Computed values

SnSr₃H₂ [Cmcm, orthorhombic] was studied in HSE06, where its E_form equals -0.64 eV atom⁻¹.

ordered Cd₀.₂Zn₀.₈O [I4/mmm, tetragonal] (+2% biaxial strain in the (001) plane) was studied in HSE06, where its volume per atom equals 10.8 Å3/atom.